Simulation summary

Na2AgTlF6 (R3), -3% biaxial strain in the (11-20) plane, other dimensions held | B3LYP | computed smallest direct gap 3.046 eV
In2Ga3P4As (Cm), -1% uniaxial strain along [100] | MS-PBEl | computed smallest direct gap 1.189 eV
zirconium germanate (ZrGeO₄) (No. 141) | DFT (LDA) | computed smallest direct gap 4.244 eV
GeH₃BCl₅PSn (No. 11), at a pressure of 1 GPa | r2SCAN+rVV10 | computed smallest direct gap 2.282 eV
W₃Se₃S₂Te (No. 8) | HSE06+D3(BJ) | computed smallest direct gap 1.605 eV
In₄Al₃P₆Sb (No. 160), at the lattice parameters of In₄Al₃As₆Sb | DFT-HSE06 | computed smallest direct gap 0.690 eV
HfZrTi₂O₈ (No. 111) | mBJ | computed smallest direct gap 3.479 eV
Bi₄In₄Se₈TeS₃ (No. 6) | r2SCAN+D3(BJ) | computed smallest direct gap 0.691 eV